{"compound": "TaN", "space_group": "P-62m", "system": "interstitial P atom, most stable site, P taken from P2 gas", "method": "r²SCAN+rVV10 on rescaled r²SCAN geometries", "remark": "not checked against measurements; the small cell strains the interstitial, raising its energy", "solution energy without ZPE correction [eV]": 3.71, "solution energy with zero-point vibrational energy (ZPVE) evaluated at the r2SCAN level [eV]": 3.78}
{"compound": "WC", "space_group": "P-6m2", "system": "interstitial Cd atom", "method": "RPBE on r²SCAN geometries", "remark": "not checked against measurements; it pushes an atom of C off its site", "dissolution energy of Cd, referenced to bulk Cd [eV]": 14.34}
{"compound": "Ti2CN", "space_group": "I4_1/amd", "system": "Fe-for-N substitution, an ordered alloy", "method": "RPBE on r²SCAN geometries", "remark": "not checked against measurements", "E_sol(Fe) vs. bulk Fe and N2 [eV]": 6.01}
{"compound": "additional ruthenium atom in the amorphous CaMgSi2O6 matrix", "system": "charge -1, Fermi level at mid-gap, mean over cells' lowest sites", "method": "HSE06 on r²SCAN geometries", "remark": "not checked against measurements; a learned potential made the glass", "E_sol vs. isolated Ru atom [eV]": -0.53}
{"compound": "additional gold atom in the amorphous Si3N4 matrix", "system": "charge 0, mean over cells' lowest sites", "method": "r²SCAN+rVV10 on r²SCAN geometries", "remark": "not checked against measurements; a learned potential made the glass; the guest binds to a flaw of the glass in some cells", "dissolution energy relative to bulk Au [eV]": 2.23, "E_sol vs. isolated Au atom [eV]": -1.59}
{"compound": "Al", "space_group": "Fm-3m", "system": "La on Al's site", "method": "PBEsol on r²SCAN geometries", "remark": "not checked against measurements", "dissolution energy of La, referenced to bulk La [eV]": 0.57}
{"compound": "Ti3SiC2", "space_group": "P6_3/mmc", "system": "Pt-for-C substitution", "method": "r²SCAN", "remark": "not checked against measurements", "heat of solution of platinum (references: bulk Pt, diamond-phase carbon) [eV]": 4.47}
{"compound": "additional cadmium atom in the amorphous Si3N4 matrix", "system": "charge +1, Fermi level at mid-gap, mean over cells' lowest sites", "method": "DD-PBE0 on r²SCAN geometries", "remark": "not checked against measurements; a learned potential made the glass; the guest binds to a flaw of the glass in some cells; charge or spin leaves the guest in some cells", "E_sol vs. isolated Cd atom [eV]": 0.98}
{"compound": "VN", "space_group": "P-6m2", "system": "Cr-for-vanadium substitution, rich limits set by the pure elements or spontaneous vacancies, ignoring other compounds", "method": "optB86b-vdW on r²SCAN geometries", "remark": "not checked against measurements", "defect formation energy of dissolved Cr, V-rich chemical potentials, bulk Cr reference [eV]": 1.01, "defect formation energy of dissolved Cr, N-rich chemical potentials, bulk Cr reference [eV]": -1.72}
{"compound": "TiSi", "space_group": "Pnma", "system": "interstitial vanadium atom", "method": "optB86b-vdW on r²SCAN geometries", "remark": "not checked against measurements", "dissolution energy of V, referenced to bulk V [eV]": 4.35}
{"compound": "single Mo interstitial in amorphous SiOₓ, x = 1.75", "system": "charge +2, Fermi level at mid-gap, mean over cells' lowest sites", "method": "DD-PBE0 on r²SCAN geometries", "remark": "not checked against measurements; the glass is a bond-switching model", "E_sol vs. isolated Mo atom [eV]": 0.63}
{"compound": "Pt", "space_group": "Fm-3m", "system": "Br bound to a monovacancy, Br next to 12 Pt, including the vacancy's formation, Br taken from HBr with release of H2", "method": "r²SCAN", "remark": "not checked against measurements; run without spin, though r2SCAN would give the crystal moments", "solution energy without ZPE correction [eV]": 3.39, "ZPE-corrected solution energy [eV]": 3.39}